Calculated properties

SnCl4-adsorbed α-quartz SiO2 (0001) surface, 9.7 geminal silanol groups/nm² (non-dissociative adsorption, θ = 0.70 nm⁻²) was studied in r2SCAN+rVV10 (remark: this method missed its lab check), where its adsorption energy E_ads (negative = exothermic) equals -0.65 eV.
neopentane adsorbed on hydroxylated α-Al2O3(0001), with 15.3 bridging OH per nm² (coverage 0.73 per nm², intact) was studied in HSE06-D3//r2SCAN+rVV10 (remark: not checked against measurements), where its adsorption energy E_ads (negative = exothermic) equals -0.44 eV.
H2 adsorbed on Ru(0001) precovered with 1.3 cymene per nm² (1.59 nm² cell, cymene: p-cymene) was studied in RPBE//rev-vdW-DF2 (remark: the same calculation in rev-vdW-DF2 missed its lab check on clean surfaces; an adsorbed state may be short-lived), where its E_ads (negative if bound) equals -0.16 eV.
MoOI4 on the (321) surface of molybdenum was studied in r2SCAN+rVV10//rev-vdW-DF2 (remark: the same calculation in rev-vdW-DF2 missed its lab check; some starts fell apart, so it may be short-lived), where its E_ads (negative if bound) equals -9.31 eV and its ΔE_form (ref. Mo(s), HI(g), H2O(g), H2(g)) equals -10.20 eV.